Computed values

intermetallic Mg2Au9Zn in P4/mmm, #123, point defect Hg(Au) (site 1 of 4), 1 in 18 by vdW-DF3-opt2 (remark: doubtful) → DOS within ~0.4 eV of E_F 0.287 states/eV per atom